Within DFT-r2SCAN, a substitutional H impurity at the O site (site 1 of 2) in hexagonal barium metatitanate (1 in 18) is found to have a total magnetization of the cell of 0.920 μ_B and a maximum spin magnetic moment on a single atom of 0.193 μ_B. Within DFT-r2SCAN, a substitutional Li impurity at the Zr site in scheelite-type zirconium orthogermanate (1 in 8) is found to have a total magnetization of the cell of 3 μ_B and a maximum spin magnetic moment on a single atom of 0.357 μ_B. A neutral Cl self-interstitial in W6PCl17 (Imm2, no. 44) (24-atom cell) was studied in optB88-vdW, where its total magnetization of the cell equals 1.055 μ_B and its maximum spin magnetic moment on a single atom equals 0.752 μ_B. A neutral F-site vacancy in Rb2TeO2F4 (I4/m, no. 87) (36-atom cell) was studied in MS0, where its total magnetization of the cell equals 1 μ_B and its maximum spin magnetic moment on a single atom equals 0.293 μ_B. A substitutional S impurity at the F site (3-fold site) in Be3Sr3LiB3O9F4 (R3m, no. 160) (1 in 8) was studied in DSH, where its total magnetization of the cell equals 1 μ_B. Within BEEF-vdW, a substitutional P impurity at the Te site (next to 5 La and 1 Te) in La3NTe3 (C2/m, no. 12) (8.33% P) is found to have a total magnetization of the cell of 0.999 μ_B and a maximum spin magnetic moment on a single atom of 0.197 μ_B. A neutral Ca self-interstitial in ZnCaBaS3 (Cmcm, no. 63) (36-atom cell) was studied in DFT-PBEsol (remark: doubtful), where its total magnetization of the cell equals 0.249 μ_B and its maximum spin magnetic moment on a single atom equals 0.017 μ_B. A substitutional Na impurity at the Ca site in scheelite-type calcium molybdenum oxide (1 in 8) was studied in DFT-r2SCAN, where its total magnetization of the cell equals 0.994 μ_B and its maximum spin magnetic moment on a single atom equals 0.056 μ_B. A substitutional La impurity at the Ba site in PbBa2B6O12 (R-3, no. 148) (1 in 4) was studied in DFT-HSE06 (remark: doubtful), where its total magnetization of the cell equals 0.500 μ_B and its maximum spin magnetic moment on a single atom equals 0.122 μ_B. A neutral Sb-site vacancy in CuRbCs4Sb2 (R-3m, no. 166) (32-atom cell) was studied in r2SCAN+D3(BJ), where its total magnetization of the cell equals 1 μ_B and its maximum spin magnetic moment on a single atom equals 0.044 μ_B. A neutral O-site vacancy (next to 1 Mn and 2 Ti) in MnTiO4 (Cccm, no. 66) (36-atom cell) was studied in r2SCAN+rVV10, where its total magnetization of the cell equals 18 μ_B and its maximum spin magnetic moment on a single atom equals 3.198 μ_B. A neutral Cu interstitial in VInCaF6 (P312, no. 149) (27-atom cell) was studied in DFT-PBEsol, where its total magnetization of the cell equals 7 μ_B and its maximum spin magnetic moment on a single atom equals 1.842 μ_B. Within DFT-r2SCAN, a substitutional Cl impurity at the O site (site 2 of 4) in VP2O7 (P1, no. 1) (1 in 28) is found to have a total magnetization of the cell of 5 μ_B and a maximum spin magnetic moment on a single atom of 1.415 μ_B. A substitutional Mn impurity at the Al site in B2 ruthenium monoaluminide (Pm-3m, no. 221) (1 in 16) was studied in DFT-r2SCAN (remark: doubtful), where its total magnetization of the cell equals 1.835 μ_B. A neutral Ir self-interstitial in IrFr3F6 (Fm-3m, no. 225) (30-atom cell) was studied in DFT-PBEsol, where its total magnetization of the cell equals 0.997 μ_B. Within HSE06+D3(BJ), a neutral Te-on-S antisite defect (site 2 of 5) in Mo3ZrS5Te3 (P3m1, no. 156) (36-atom cell) (remark: doubtful) is found to have a total magnetization of the cell of 1.944 μ_B. A substitutional P impurity at the S site in Cd3SSe2 (Cc, no. 9) (1 in 6) was studied in r2SCAN+D3(BJ) (remark: doubtful: the moment doesn't fit the electron count, so bands are partly filled on this k-mesh), where its total magnetization of the cell equals 0.739 μ_B and its maximum spin magnetic moment on a single atom equals 0.216 μ_B. A neutral Sc-on-Tl antisite defect in TlScNa2Cl6 (R3, no. 146) (40-atom cell) was studied in mBEEF, where its total magnetization of the cell equals 2 μ_B and its maximum spin magnetic moment on a single atom equals 0.717 μ_B. Within DFT (LDA), a substitutional Cd impurity at the Al site in AlLiCs2Cl6 (Fm-3m, no. 225) (1 in 4) (remark: doubtful: the moment doesn't fit the electron count, so bands are partly filled on this k-mesh) is found to have a total magnetization of the cell of 0.762 μ_B and a maximum spin magnetic moment on a single atom of 0.039 μ_B. Within DFT-r2SCAN, Pb substituting for Ga (site 2 of 3) in MnGa (R-3m) (1 in 13) (remark: doubtful) is found to have a total magnetization of the cell of 38.16 μ_B. Within PBEsol+SOC, a neutral Sn-site vacancy (site 2 of 2) in SnLi2S3 (C2/c, no. 15) (24-atom cell) (remark: doubtful: the moment doesn't fit the electron count, so bands are partly filled on this k-mesh) is found to have a total magnetization of the cell of 1.498 μ_B, a maximum spin magnetic moment on a single atom of 0.149 μ_B and a largest orbital moment magnitude on any atom of 0.002 μ_B. A substitutional Pb impurity at the Ti site in VTi2O5 (C2/c, no. 15) (1 in 8) was studied in vdW-DF-cx, where its total magnetization of the cell equals 10 μ_B and its maximum spin magnetic moment on a single atom equals 2.096 μ_B. C substituting for P in Ga4Al2N5P (Cm) (1 in 6) was studied in HSE12s (remark: doubtful: the k-mesh, or the interpolation on it, may be too coarse), where its total magnetization of the cell equals 1 μ_B and its maximum spin magnetic moment on a single atom equals 0.172 μ_B. Within EV93, a substitutional As impurity at the O site (2-fold site) in palmierite-type strontium orthovanadate (1 in 16) is found to have a total magnetization of the cell of 1.002 μ_B and a maximum spin magnetic moment on a single atom of 0.358 μ_B. A substitutional Mo impurity at the La site (site 1 of 2) in cubic lanthanum sesquioxide (Ia-3, no. 206) (1 in 16) was studied in r2SCAN+D3(BJ), where its total magnetization of the cell equals 3 μ_B and its maximum spin magnetic moment on a single atom equals 2.027 μ_B. Within DFT (LDA), a neutral P-site vacancy (site 4 of 6) in Al4GaInP6 (P3m1, no. 156) (48-atom cell) (remark: doubtful: the moment doesn't fit the electron count, so bands are partly filled on this k-mesh) is found to have a total magnetization of the cell of 0.561 μ_B and a maximum spin magnetic moment on a single atom of 0.119 μ_B. A substitutional Te impurity at the Ag site in silver(I) dicyanamide (Pnma, no. 62) (1 in 8) was studied in DFT-r2SCAN (remark: doubtful), where its total magnetization of the cell equals 1 μ_B. A substitutional Te impurity at the Br site (3-fold site) in CaLi2Br4 (C2/m, no. 12) (1 in 20) was studied in DFT-PBEsol (remark: doubtful: it relaxed to a cell whose proportions differ from the given one's by over 8%), where its total magnetization of the cell equals 1 μ_B and its maximum spin magnetic moment on a single atom equals 0.468 μ_B. A neutral Rb-site vacancy in Au2K3RbSb2 (Pm, no. 6) (32-atom cell) was studied in DFT-PBEsol (remark: doubtful), where its total magnetization of the cell equals 0.142 μ_B and its maximum spin magnetic moment on a single atom equals 0.009 μ_B. Within vdW-DF-cx, a substitutional Rh impurity at the Co site in a sheet of CoAuF6 (1 in 4) is found to have a total magnetization of the cell of 12 μ_B and a maximum spin magnetic moment on a single atom of 2.916 μ_B. A substitutional Ru impurity at the Al site in wurtzite aluminium nitride (1 in 36) was studied in DFT-r2SCAN, where its total magnetization of the cell equals 1 μ_B and its maximum spin magnetic moment on a single atom equals 0.559 μ_B. A neutral Cd-site vacancy in a sheet of Mn2CdBr6 (36-atom cell) was studied in DFT-r2SCAN, where its total magnetization of the cell equals 38 μ_B and its maximum spin magnetic moment on a single atom equals 4.426 μ_B.